Computed values

crystal & space group & system & theory & remark & result \\
\hline
AlB3N4 & P3m1 & (11-20) surface, 6.8 Å film & HSE06 & - & theoretical Eg^dir 3.434 eV \\
zinc aluminate & I4_1/amd & tin atom occupying an aluminum lattice site, 1 out of 8 & PBE & doubtful & ΔE_sub 6.2 eV \\
Ti5RuAl10 & P4mm & - & LAK & doubtful: it includes the strain energy of another functional's geometry & formation energy from the elements -0.5 eV per atom \\
NbMo5 & P2/m & - & PET-MAD-S 1.6 (machine-learned potential) & - & lowest zone-centre optic mode frequency (negative when imaginary) 117.7 cm-1 \\